Simulation summary

Calculations on Mn/Pd(111) (single adatom, B step, triangular microfacet) with PBEsol (remark: the same calculation in r2SCAN+rVV10 missed its lab check on barriers) yield a hopping barrier on the upper terrace of 0.108 eV, a hopping barrier along the step's foot of 0.327 eV, a barrier for descending the step by a hop, from its upper edge of 0.705 eV, a Ehrlich-Schwoebel barrier by a hop (descent saddle less terrace saddle) of 0.659 eV, a barrier for descending the step by exchange, from its upper edge of 0.231 eV and a Ehrlich-Schwoebel barrier by exchange (descent saddle less terrace saddle) of 0.185 eV.
With r²SCAN+rVV10, we obtain for a single Co adatom at a B step (with a triangular microfacet) of Ru(0001) (remark: this method missed its lab check on barriers; the program warned about an electronic state; the slab's magnetism may be an artefact) a hopping barrier on the upper terrace of 0.206 eV, a hopping barrier along the step's foot of 0.521 eV, a barrier for descending the step by a hop, from its upper edge of 0.625 eV, a Ehrlich-Schwoebel barrier by a hop (descent saddle less terrace saddle) of 0.552 eV, a barrier for descending the step by exchange, from its upper edge of 0.792 eV and a Ehrlich-Schwoebel barrier by exchange (descent saddle less terrace saddle) of 0.719 eV.